DFT results

compound & symmetry & system & functional & mean electron mass [electron masses] \\
\hline
W$_4$S$_5$Se$_3$ & Pm, #6 & biaxial ε$_∥$ = +3%, (001) plane & SCAN & 0.39 \\
Hf$_2$ZrTiO$_8$ & Pm, #6 & under uniaxial strain of -1.2% in the [001] direction & DFT-PBEsol & 2.57 \\